DFT results

* InGaZnO4 (R3m) with Te on 11.1% of the Ga sites (1.4×10²¹ cm⁻³), crystal with Ga and Zn in separate layers, periodic array of neutral dopants, at the undoped r2SCAN lattice, site symmetry m, no spin-orbit coupling: DFT-r2SCAN (remark: not checked against measurements; another form is close in energy, and other methods may prefer it) doped-to-undoped conduction band velocity ratio at the filling level for one electron per dopant, corrected for supercell band folding 0.94, Bloch character of the unfolded conduction band at the filling level for one electron per dopant atom 75 %, tellurium admixture in the conduction band at the level reached if each dopant gave one electron 5.7 %, fraction of the conduction band on the replaced host atom prior to doping, at the filling level for one electron per dopant 1.8 %
* monoclinic HfO$_2$, tantalum–aluminum defect pair ($\mathrm{Ta_{Hf}}$–$\mathrm{Al_{Hf}}$), charge-state-specific ground-state geometry: DFT-HSE06 (remark: the supercell may bias an open shell's anisotropy; not checked against measurements) lowest eigenvalue of the elastic dipole tensor in charge state -1, with the Fermi level at the VBM (positive for lattice expansion) -21.0 eV, P$_2$ (principal elastic dipole components ordered P$_1$ ≤ P$_2$ ≤ P$_3$, positive = expansive), q = -1, E$_F$ = E$_{VBM}$ -6.0 eV, largest elastic dipole eigenvalue at charge -1, Fermi energy at the valence-band maximum (positive if the lattice expands) -3.3 eV
* product complex of the gas-phase protolysis Ir(cod)Cp + HI → Ir(cod)I + CpH, singlet; cod: 1,5-cyclooctadiene: PBE0-D3(BJ)//ωB97X-D3(BJ) (remark: not checked against measurements) ΔH_298 with respect to the isolated reactants -55.1 kJ mol⁻¹
* surface reaction HCOOH(ads) → HCOO(ads) + H(ads) on Cp-covered Ru(10$\bar{1}$5) (1.8 Cp nm⁻²), slab cell with a surface area of 1.69 nm²: harmonic transition-state theory on RPBE//rev-vdW-DF2 log10 of the forward rate coefficient in s⁻¹ at 200 °C 11.6, log10 of the forward rate coefficient in s⁻¹ at 300 °C 12.1, log10 of the forward rate coefficient in s⁻¹ at 400 °C 12.4, log10 of the site-normalized backward rate constant in s⁻¹ at unit coverages, 300 °C -1.1
* initially clean α-MoO$_3$(010) surface after adsorption of 1.5 HBr molecules per nm², 1.29 nm² slab cell: r2SCAN+rVV10 (remark: the slab may be too thin) E$_{vac}$(modified) − E$_{vac}$(unmodified), each relative to the potential deep in the slab -0.02 eV
* fluorine-terminated α-phase Al$_2$O$_3$(0001), terminal F 5.1 nm⁻², bridging F 5.1 nm⁻², etch step *AlF + *O + HF(g) → *AlF-F + *O-H (HF splitting its H-F bond), at a site with one Al that starts bonded to O at 1.78, O at 1.80, O at 1.88, O at 1.92, O at 1.97 and F at 1.89 Å, 1.37 nm² cell: rev-vdW-DF2//r2SCAN+rVV10 (remark: not checked against measurements) energy change on adsorption of the intact reactant (negative if bound) -0.74 eV
* F adsorbed on clean Cu(100), coverage 15.8 nm⁻², removal of one surface atom as Cu(g), 1.01 nm² slab cell: r2SCAN+rVV10 (remark: not checked against measurements; a rebuilt layer, which a real surface needn't reach; an upper bound) ΔE$_{removal}$ at the most favorable site found, with any ligands drawn from the surface 3.98 eV
* Pbcn-phase HfO$_2$ with Ga and V substituting 9.38% and 9.38% of the cations, respectively, zero stress, one Hf$_{26}$Ga$_3$V$_3$O$_{64}$ special quasirandom structure (SQS): DFT-r2SCAN (remark: not checked against measurements) shortest axis of the pseudocubic unit cell 4.842 Å, intermediate-length cell edge in the pseudocubic setting 5.137 Å, longest cell edge in the pseudocubic setting 5.695 Å
* reaction NH$_3$* + I* → NH$_2$* + HI* on Al-terminated NiAl(100): r2SCAN+rVV10//rev-vdW-DF2 (remark: not checked against measurements) reaction energy relative to isolated adsorbed species, without coadsorbate interactions 1.62 eV
* wurtzite AlN in P6$_3$mc, no. 186, silicon–sulfur defect pair ($\mathrm{Si_{Al}}$–$\mathrm{S_{N}}$), charge +1, spin 1/2, about Cs symmetry, nucleus: Al with 4 N at 1.87 to 1.90 Å, 4.94 Å from the atom with the most spin, mean of 2 alike: DD-PBE0 on HSE06 geometries ²⁷Al quadrupolar coupling constant 1.96 MHz, atomic spin population (Voronoi partitioning) 0.007 electrons
* β-Si$_3$N$_4$(0001), surface coverage 6.0 NH$_2$ nm⁻² and 6.0 NH nm⁻², reaction N-Zr(NMe2)3* + NH3 → N-Zr(NH2)(NMe2)2* + HNMe2 (co-reactant's ligand exchange; following N-H* + Zr(NMe2)4 → N-Zr(NMe2)3* + HNMe2; the grafted Zr is bonded to one NH and one NH2 of the surface), in-plane supercell area 1.50 nm²: transition-state theory on HSE06-D3(BJ)//r2SCAN+rVV10 (remark: r2SCAN+rVV10 missed its lab check on barriers) log10 k (s⁻¹) for barrier crossing from the adsorbed state, 300 °C 3.9, log10 k (s⁻¹) for barrier crossing from the adsorbed state, 400 °C 5.1
* vacant O site in amorphous In–Zn oxide (In:Zn = 1:2): HISS (remark: a learned potential made the glass; not checked against measurements) σ(E$_m$) for long-range migration from the deepest site, over samples, q = +2 0.24 eV